Computed values

We ran hybrid DFT (HSE06) on Ba₂BN₂Cl [I4₁32] and found that its calculated band gap is 3.90 eV.
When Li₃RuCl₈ [C222] is calculated with DFT (r2SCAN), the Néel temperature is 33 K, the magnetic transition temperature (MFA) is 49 K, the Weiss temperature is -57 K, the bandwidth of the spin-wave dispersion is 9.1 meV, the maximum magnon velocity is 6.3 km s⁻¹ and the lowest magnon propagation speed is 3.9 km s⁻¹.
When Mg₂NiCu₅ [P4/mmm] is calculated with DFT (r2SCAN), the nickel electric field gradient (Vzz) is -2.63 ×10²¹ V/m², the Ni quadrupolar asymmetry parameter ηQ is 0.00, the magnitude of the Ni quadrupole coupling constant is 10.3 MHz and the max. NQR freq. (Ni) is 5.16 MHz.
We ran DFT (r2SCAN) on Nb₂CSb MAX phase [P6₃/mmc] and found that its Fermi-level density of states g(EF) in the presence of SOC is 0.49 per eV per atom.